First-principles data

Si2CGe (space group P3m1), -1% biaxial strain in the (10-10) plane | DFT-LDA | density of states within about 0.2 eV of the Fermi level: 0.236 states/eV per atom | energy relative to the unstrained cell: 2.023 meV/atom | mean in-plane stress, positive in tension: -2.467 GPa
corundum V<sub>2</sub>O<sub>3</sub> (space group R-3c, rhombohedral), under biaxial strain of -2% in the (10-10) plane | r2SCAN meta-GGA (remark: doubtful: the cells may be in different spin or electronic states, so their differences needn't come from the stated change) | density of states within about 0.2 eV of the Fermi level: 0.467 states/eV per atom | spin polarisation near the Fermi level: 29.85 % | largest spin moment on one atom: 1.228 μB; vs expt.: unstrained V2O3 (R-3c): ordered moment = 1.2 μB (for V)
Zn2PbSn (space group Pm), +1% biaxial strain in the (001) plane | DFT (PBEsol) | density of states within about 0.2 eV of the Fermi level: 0.403 states/eV per atom | mean Fermi velocity: 11.02 10⁵ m/s
AgCuSn<sub>2</sub> (space group Pmma, orthorhombic) | RPBE | density of states within about 0.2 eV of the Fermi level: 0.387 states/eV per atom
TaNbS<sub>2</sub>Se<sub>2</sub>, atomically thin sheet, +2% uniaxial strain along the shortest lattice vector | DFT (PBE) | density of states within about 0.2 eV of the Fermi level: 0.515 states/eV per atom
PdAuSn8 (space group C222) | DFT (PBEsol) | density of states within about 0.2 eV of the Fermi level: 0.390 states/eV per atom
WC-type MoP | DFT (PBEsol) | density of states within about 0.2 eV of the Fermi level: 0.392 states/eV per atom | mean Fermi velocity: 6.197 10⁵ m/s
Cd<sub>2</sub>InAs (space group P6<sub>3</sub>/mmc, hexagonal), pressure: 2 GPa | DFT (PBE) | density of states within about 0.2 eV of the Fermi level: 0.346 states/eV per atom
Sn<sub>5</sub>Ge<sub>4</sub>Si (space group Cm, monoclinic), uniaxially strained by +3% along [010] | DFT-LDA | density of states within about 0.2 eV of the Fermi level: 0.090 states/eV per atom | energy relative to the unstrained cell: 6.664 meV/atom | uniaxial stress, positive in tension: 2.564 GPa
sederholmite (NiSe), pressure: 5 GPa | DFT (PBEsol) | density of states within about 0.2 eV of the Fermi level: 0.603 states/eV per atom | mean Fermi velocity: 4.327 10⁵ m/s
RuCo<sub>5</sub> (space group P2/m, monoclinic), [010] axis strained by +1%, remaining dimensions unchanged | DFT (PBE) | density of states within about 0.2 eV of the Fermi level: 1.412 states/eV per atom | spin polarisation near the Fermi level: -45.15 % | largest spin moment on one atom: 1.755 μB | energy relative to the unstrained cell: 1.244 meV/atom | uniaxial stress, positive in tension: 3.640 GPa
Sn<sub>5</sub>Ge<sub>2</sub>Si<sub>3</sub> (space group R3m, rhombohedral) | PBEsol+SOC | density of states within about 0.2 eV of the Fermi level: 0.115 states/eV per atom